We ran PBE0-D3(BJ) on the gas-phase reaction InCl2(NEt2) → InCl(NEt2) + Cl and found that its In-Cl bond length to the leaving ligand in the reactant is 2.324 Å, its total Wiberg-Mayer bond index to the leaving ligand is 0.88, its relaxed bond stiffness (inverse compliance) of the bond being cleaved is 205 N/m, its q_Bader(leaving ligand) in the reactant is -0.60 e and its D_e to unrelaxed fragments is 390 kJ/mol.
We ran PBE0-D3(BJ) on the gas-phase reaction InCl2(OSiH3) → InCl(OSiH3) + Cl and found that its In-Cl bond length to the leaving ligand in the reactant is 2.299 Å, its total Wiberg-Mayer bond index to the leaving ligand is 0.92, its relaxed bond stiffness (inverse compliance) of the bond being cleaved is 225 N/m, its q_Bader(leaving ligand) in the reactant is -0.55 e and its D_e to unrelaxed fragments is 363 kJ/mol.
We ran PBE0-D3(BJ) on the gas-phase reaction InCl2(acac) → InCl(acac) + Cl (acac: acetylacetonato) and found that its In-Cl bond length to the leaving ligand in the reactant is 2.312 Å, its total Wiberg-Mayer bond index to the leaving ligand is 0.88, its relaxed bond stiffness (inverse compliance) of the bond being cleaved is 215 N/m, its q_Bader(leaving ligand) in the reactant is -0.59 e and its D_e to unrelaxed fragments is 394 kJ/mol.
When the gas-phase reaction In(SiH3)Cl2 → In(SiH3)Cl + Cl is calculated with PBE0-D3(BJ), the In-Cl bond length to the leaving ligand in the reactant is 2.328 Å, the total Wiberg-Mayer bond index to the leaving ligand is 0.90, the relaxed bond stiffness (inverse compliance) of the bond being cleaved is 201 N/m, the q_Bader(leaving ligand) in the reactant is -0.60 e and the D_e to unrelaxed fragments is 390 kJ/mol.
When the gas-phase reaction InCl2(OtBu) → InCl(OtBu) + Cl is calculated with PBE0-D3(BJ), the In-Cl bond length to the leaving ligand in the reactant is 2.313 Å, the total Wiberg-Mayer bond index to the leaving ligand is 0.88, the relaxed bond stiffness (inverse compliance) of the bond being cleaved is 211 N/m, the q_Bader(leaving ligand) in the reactant is -0.57 e and the D_e to unrelaxed fragments is 368 kJ/mol.
We ran PBE0-D3(BJ) on the gas-phase reaction InCl(OiPr)2 → In(OiPr)2 + Cl and found that its In-Cl bond length to the leaving ligand in the reactant is 2.318 Å, its total Wiberg-Mayer bond index to the leaving ligand is 0.90, its relaxed bond stiffness (inverse compliance) of the bond being cleaved is 207 N/m, its q_Bader(leaving ligand) in the reactant is -0.59 e and its D_e to unrelaxed fragments is 381 kJ/mol.
We ran PBE0-D3(BJ) on the gas-phase reaction InCl(NH2)2 → In(NH2)2 + Cl and found that its In-Cl bond length to the leaving ligand in the reactant is 2.336 Å, its total Wiberg-Mayer bond index to the leaving ligand is 0.86, its relaxed bond stiffness (inverse compliance) of the bond being cleaved is 195 N/m, its q_Bader(leaving ligand) in the reactant is -0.62 e and its D_e to unrelaxed fragments is 409 kJ/mol.
When the gas-phase reaction InCl2(NMe2) → InCl(NMe2) + Cl is calculated with PBE0-D3(BJ), the In-Cl bond length to the leaving ligand in the reactant is 2.310 Å, the total Wiberg-Mayer bond index to the leaving ligand is 0.90, the relaxed bond stiffness (inverse compliance) of the bond being cleaved is 215 N/m, the q_Bader(leaving ligand) in the reactant is -0.58 e and the D_e to unrelaxed fragments is 383 kJ/mol.